Compound	Symmetry	Case	Method	Remark	Result	observed
tetragonal RhPdNi2Ge2	P4mm	neutral missing germanium atom (VGe) (next to 4 Ni, 1 Pd and 4 Rh), 24 atoms per supercell, pure elements as reference	r2SCAN	-	defect formation energy 3.60 eV	-
tetragonal La2Pd4AuAl3	P-4m2	neutral aluminum-on-lanthanum antisite defect (AlLa), calculated in a cell of 40 atoms	r2SCAN	-	mean outward shift of the defect site's first shell of neighbours -0.070 Å; largest shift of a host atom 0.318 Å	-
monoclinic Ta2V2C3	C2/m	-	r2SCAN	-	shortest distance between two atoms 2.026 Å	-
CrMo2CN2	P-6m2	-	BLYP	-	density of states within about 0.2 eV of the Fermi level 0.586 states/eV per atom	-
rhombohedral MgNiO3(0001)	R-3	4.5 Å thin film	HSE06+BSE	-	binding energy of the lowest direct exciton 1.653 eV; energy of the lowest bright exciton 2.371 eV	-
monoclinic Y2ScAlO6(010)	P21/c	11.1 Å thin film	r2SCAN	-	ionization energy 6.31 eV	-
KLiS	-	thin film exposing the (100) face, roughly 13 angstroms thick	HISS+SOC	-	electron affinity 1.19 eV	-
CdCl2	R-3m	sheet, 1 layer	LDA	-	ionization energy 8.12 eV	-
zincblende boron phosphide	-	cadmium substituting for boron (CdB), sublattice concentration 1/27	HSE06	-	calculated widest gap near the Fermi level 1.198 eV; calculated gap between filled and empty levels 0.000 eV	undoped BP (zinc blende, F-43m): band gap 2.0 eV
Ag3O4	P21/c	-	r2SCAN	doubtful: two programs disagree under PBEsol	energy of formation -0.14 eV/atom	-
trigonal Ca3AuAl3Ge2	P31m	neutral missing aluminum atom (VAl), 27 atoms per supercell, pure elements as reference	r2SCAN	-	defect formation energy 1.29 eV	-
monoclinic Sr5N2S2(010)	C2/m	7.3 Å thin film	PBEsol	-	surface energy 0.65 J/m2	-
tetragonal Zr4Nb4Ni	I4/mmm	-	PET-OMat-S (machine-learned potential)	-	volume 19.3 Å³/atom	-
tetragonal Mg2Zn2Al(100)	P4/mbm	13.2 Å thin film	r2SCAN	-	surface energy 1.05 J/m2	-
tetragonal Cu4MnTe4(001)	I-42m	5.9 Å thin film	HSE06	doubtful: it includes the strain energy of another functional's geometry	surface energy 0.41 J/m2	-
Fe2Sn13	P-1	(100) surface, 13.6 Å film	PBEsol	-	mean distance to the nearest neighbour 2.603 Å; distance between the film's outermost nuclei 12.20 Å; shortest distance between two atoms 2.426 Å	-
tetragonal Ca4YSe5(110)	I4/mmm	11.6 Å thin film	PBEsol	-	density of states within about 0.2 eV of the Fermi level 0.170 states/eV per atom	-
monoclinic MgZn3SSe3(010)	Cm	4.0 Å thin film	HSE06	-	mean distance to the nearest neighbour 2.339 Å; distance between the film's outermost nuclei 2.658 Å; shortest distance between two atoms 2.267 Å	-
MgSnAt4	-	neutral Sn vacancy in a sheet, 36-atom cell	HISS	-	electron affinity 5.96 eV	-
monoclinic PdNiSn(100)	P21/m	7.7 Å thin film	HSE06	doubtful: it includes the strain energy of another functional's geometry	surface energy 1.38 J/m2	-
NaCl-type cadmium selenide	-	lithium substituting for cadmium (LiCd), x_Li = 6.25%	HSE06	-	calculated widest gap near the Fermi level 0.338 eV; calculated gap between filled and empty levels 0.000 eV	undoped CdSe (P63mc): band gap 1.8 eV (0 K)
monoclinic Sr2LuNbO6(010)	P21/c	11.6 Å thin film	r2SCAN+D3(BJ)	-	surface energy 1.48 J/m2	-
trigonal BaVAsO6(11-20)	P312	10.0 Å thin film	r2SCAN	doubtful: the cell isn't fully relaxed	calculated smallest direct gap 2.586 eV	-
Dy3PdIn5	P-62m	-	MACE-MPA-0 (machine-learned potential)	-	volume 24.5 Å³/atom	-
Hf2Ti5N7	R-3m	-	PET-MAD-S 1.6 (machine-learned potential)	-	energy of formation -1.95 eV/atom	-
monoclinic PdNiGe2(010)	P21/m	7.0 Å thin film	r2SCAN	-	work function 4.57 eV	-
monoclinic Sc7TaPt2Pd4Zn2	Cm	intermediate pair configuration	r2SCAN	doubtful: the cells may differ in a second way, such as a distortion that only some of them made, so their differences needn't come from the stated change	interaction energy of the pair (negative for attraction) -0.349 eV	-
monoclinic Bi3AsSe2	C2/c	neutral missing selenium atom (VSe) (site 2 of 2), calculated in a cell of 36 atoms	r2SCAN+SOC	doubtful: the cells may differ in a second way, such as a distortion that only some of them made, so their differences needn't come from the stated change	density of states within about 0.4 eV of the Fermi level 0.306 states/eV per atom	-
orthorhombic Zr5Rh2Pt	Fmmm	-	HSE06	-	density of states within about 0.4 eV of the Fermi level 0.828 states/eV per atom	-
orthorhombic Zr4Sn	Imma	yttrium substituting for zirconium (YZr) (11-fold site), x_Y = 6.25%	HSE06	-	density of states within about 0.4 eV of the Fermi level 0.816 states/eV per atom	-
rhombohedral Ba2Pt6GeAs(11-20)	R-3m	13.4 Å thin film	r2SCAN	-	density of states within about 0.2 eV of the Fermi level 0.319 states/eV per atom	-
Hf3Ti2In	-	thin film exposing the (010) face, ~13 Å thick ({110} of the parent tetragonal lattice)	HSE06	-	work function 3.84 eV	-